| Crystal | System | Method | Remark | Mean bridging-anion bond angle between neighbouring octahedra [deg] | Maximum deviation of the cell angles from 90° [deg] |
|---|---|---|---|---|---|
| Sr₄Sn₃O₁₀ member of the Ruddlesden-Popper homologous series | stress-free, space group P21/c, the ideal Ruddlesden-Popper cell's axes a ≤ b | DFT (PBEsol) | not checked against measurements; the Ruddlesden-Popper cell can't hold tilts that may lower it | 157.2 | 0.3 |